With HSE06+BSE, we obtain for C6H8N2O2 (space group P21/c) (+2% biaxial strain in the (010) plane) an EB of the lowest-lying direct exciton of 1.715 eV and a lowest bright exciton energy of 2.415 eV.